DFT results

ωB97M-V/SMD//B3LYP-D4 with 12 explicit outer waters predicts that the aqueous protolysis reaction [Ga(C₂H₃N₃)(H₂O)₅]³⁺ ⇄ [Ga(C₂H₃N₃)(OH)(H₂O)₄]²⁺ + H⁺ (ligand, in any protonation state: 1,2,4-triazole) (remark: this method missed its lab check; the method's mean absolute error on like measurements is 1.6 log units) has an acid dissociation constant (pKa) at 25 °C of 4.9 and a ΔG° of reaction at 25 °C of 27.7 kJ/mol.
r2SCAN+rVV10//rev-vdW-DF2 predicts that decomposition of surface-bound CO to atomic C and O on the aluminum-terminated (110) facet of Al₃Ti (remark: the same calculation in rev-vdW-DF2 missed its lab check) has a transition-state energy relative to the adsorbed reactant of 0.74 eV and a transition-state energy referenced to the vapor-phase reactant of -0.55 eV.
HSE06 (partly with r2SCAN force constants) + T-matrix and Boltzmann transport gives a hafnium-on-aluminum substitution in alpha-alumina (space group R-3c, #167) (1E20 defects/cc, defect charge +1, free-carrier scattering off) (remark: the same calculation in r2SCAN missed its lab check on dopants that give free carriers; the defect's scattering is probably a little low; may not be converged in the phonon mesh) an in-plane (⊥ c) lattice thermal conductivity at 300 K of 25.1 W/(m·K) and a κL ∥ c at 300 K of 25.9 W/(m·K).
ωB97M-V//ωB97X-D3(BJ) gives the gas-phase dissociative ionization e⁻ + IrCp(CO)(CNMe) → IrCp(CNMe)⁺ + CO + 2 e⁻ (CNMe: methyl isocyanide) (remark: not checked against measurements; far from the other functionals) a minimum energy thermochemically required for the reaction at 0 K of 8.78 eV.
r2SCAN+rVV10 gives Ga-doped anatase TiO₂ (3 Ga substituting for Ti and 1 interstitial Ga per 12 formula units) (most stable of the configurations tested, unstressed, P1 space group) (remark: not checked against measurements) a shortest lattice parameter of 3.815 Å, a middle lattice parameter of 3.835 Å, a longest unit-cell edge of 9.452 Å, a V/Z of 34.57 Å³ and a largest deviation of an atom from its ideal position of 0.51 Å.
r2SCAN + T-matrix and Boltzmann transport predicts that a lanthanum-on-zinc substitution in wurtzite zinc oxide (+1 charge state, 1 × 10²⁰ defects per cm³, excluding scattering by free carriers, isotropic average) (remark: this method missed its lab check on dopants that give free carriers; the defect's scattering is probably a little low) has a κL at 200 K of 35.9 W/(m·K), a κL at 400 K of 20.2 W/(m·K) and a κL at 600 K of 13.8 W/(m·K).
r2SCAN gives a nitrogen interstitial defect in monoclinic gallium oxide (charge +2, C1 symmetry, local vibrational mode: the 2nd highest of 2) (remark: its lab check passed, but had no case like this) an ω_harm of 945 1/cm, a ν̃_harm (¹⁴N → ¹⁵N at the defect's N) of 924 1/cm and a ¹⁸O-labelled mode wavenumber in the harmonic approximation (label replacing one ¹⁶O at 1.39 Å from the N of the defect) of 934 1/cm.
BEEF-vdW on rescaled rev-vdW-DF2 geometries predicts that Hf in place of one Sc atom 4.9 Å below the Al/Sc-terminated Al3Sc(111) surface (remark: the same calculation in rev-vdW-DF2 missed its lab check on pure metals) has a Hf_Sc defect formation energy with chemical potentials from solid Hf and solid Sc of 0.14 eV.
r2SCAN on HSE06 geometries predicts that the complex formed by a gallium-on-silicon substitution and a nitrogen-on-oxygen substitution in α-quartz silica (space group P3₂21, #154) (charge -1, spin 1/2, about C1 symmetry, nucleus: N with 1 Si at 1.69 Å and 1 Ga at 1.87 Å, part of the defect and with the most spin) (remark: in a test radical the isotropic part was over 25% off the all-electron value) has an isotropic ¹⁴N hfcc of 49.8 MHz and a dipolar hyperfine coupling T of ¹⁴N (A∥ = A_iso + 2T) of 40.3 MHz.
a collision-limit estimate on ωB97M-V//PBE0-D3(BJ) gives the gas-phase reaction [Lu(OH)3]2 → 2 Lu(OH)3 (remark: not checked against measurements) an upper-bound log10 k(p→∞) at 200 °C, with k in s⁻¹ of -13.4, an upper-bound log10 k(p→∞) at 300 °C, with k in s⁻¹ of -7.8 and an upper-bound log10 k(p→∞) at 400 °C, with k in s⁻¹ of -3.9.
ωB97M-V//PBE0-D3(BJ) predicts that the gas-phase reaction FeCpI(CO)2 → FeCp(CO)2 + I (remark: unsure, as CCSD(T) disagrees) has an enthalpy of bond dissociation at 298 K of 188.3 kJ/mol, a G(products) − G(reactants) at 298 K and 1 bar of 146 kJ/mol, a G(products) − G(reactants) at 500 K and 1 bar of 116 kJ/mol and a G(products) − G(reactants) at 700 K and 1 bar of 86 kJ/mol.
B3LYP-D4/C-PCM with no outer waters predicts that the aqueous [Fe(H₃SiO₄)(H₂O)₅]⁺ ion (octahedral, quintet, ligand bound by 1 O, protonated at O ×3; ligand, in any protonation state: silicate) has a length of the iron–oxygen bond to the ligand of 1.969 Å, a shortest iron–water bond length of 2.181 Å and a longest Fe–OH2 bond length of 2.260 Å.